Ag$_{3}$Cu$_{2}$ in C2/m, monoclinic
functional: DFT-r2SCAN
CIELAB lightness L*: 91
color coordinate a*: 3
CIE b*: 13
chroma in the CIE L*a*b* colour space: 13

AuHfSi in Pnma, orthorhombic
functional: DFT-r2SCAN
CIELAB lightness L*: 76
color coordinate a*: 1
CIE b*: 3
chroma in the CIE L*a*b* colour space: 3

YGe in I41/amd
functional: DFT-r2SCAN
CIELAB lightness L*: 74
color coordinate a*: -2
CIE b*: 0.00
chroma in the CIE L*a*b* colour space: 2

ZnAuTa$_{2}$ in P4mm, tetragonal
functional: DFT-r2SCAN
CIELAB lightness L*: 80
color coordinate a*: 2
CIE b*: 5
chroma in the CIE L*a*b* colour space: 5